First-principles data

the fourth transition state in the aqueous cleavage of the Si-O bond of SiF2-O in the ring SiF2O(SiH2O)3 (a cluster model of SiO2) by acid hydrolysis with H3O⁺, 3 further explicit waters, etchant at 1 mol/L, associative path; at this point: Si-O breaks / B3LYP-D4/C-PCM / length of the Si–O bond to the leaving group: 2.236 Å / abs(ν_imag): 151 cm^-1
gas-phase dissociative electron attachment e⁻ + BCl2(dmae) → BCl2⁻ + dmae, dmae: 2-dimethylaminoethoxo / PBE0-D3(BJ)//ωB97X-D3(BJ) (remark: not checked against measurements) / thermodynamic threshold (T = 0 K): 4.89 eV